Calculated properties

Within r2SCAN+rVV10, SbTe2Se6 (P-1) is found to have a K0 of 13 GPa.
Within PBEsol, Ni3Sn4 (C2/m) is found to have a K0 of 116 GPa.
Cd2ZnSe3 (Imm2) was studied in r2SCAN, where its K0 equals 55 GPa.
Within r2SCAN, PdNi₇Ge₈ (#2) is found to have a K0 of 147 GPa.
niobium gallium carbide MAX phase (#194) was studied in r2SCAN, where its K0 equals 188 GPa.
Within r2SCAN, FeSrSbO₅ (#55) is found to have a K0 of 121 GPa.
kesterite ZnAg₂SiSe₄ was studied in r2SCAN, where its K0 equals 57 GPa.
CsSn6Te8 (Immm) was studied in r2SCAN+rVV10, where its K0 equals 35 GPa.
Y3Au7Ga4 (C2/m) was studied in r2SCAN, where its K0 equals 113 GPa.
Within r2SCAN+rVV10, Co₇Nb₆ mu phase is found to have a K0 of 206 GPa.
Within r2SCAN, Heusler Co2NbAl (Fm-3m) is found to have a K0 of 201 GPa.
Sc₃LiS₄ (#12) was studied in r2SCAN, where its K0 equals 85 GPa.
In₄HgNa (#65) was studied in r2SCAN, where its K0 equals 33 GPa.
Within r2SCAN, Pd₂₀Mn₃P₆ (#225) is found to have a K0 of 169 GPa.
Within r2SCAN, ZrDy₂N₃ (#164) is found to have a K0 of 206 GPa.
AgBa₂TeO₆ (#87) was studied in r2SCAN, where its K0 equals 108 GPa.
Ni₂Hf₂Si₃ (#12) was studied in r2SCAN, where its K0 equals 164 GPa.
Within r2SCAN+U, NiAsO3 (P-1) is found to have a K0 of 98 GPa.
Within r2SCAN, clinohedrite (CaZnSiO₄·H₂O) is found to have a K0 of 97 GPa.
TbRb₃I₆ (#5) was studied in r2SCAN+rVV10, where its K0 equals 7 GPa.
Lu₁₁Ge₁₀ (#139) was studied in r2SCAN, where its K0 equals 85 GPa.
Within r2SCAN, Pd₃Te₂ (#63) is found to have a K0 of 115 GPa.
Within r2SCAN, Ag₇Rh (#225) is found to have a K0 of 118 GPa.
Within r2SCAN+rVV10, SbSe (P-3m1) is found to have a K0 of 34 GPa.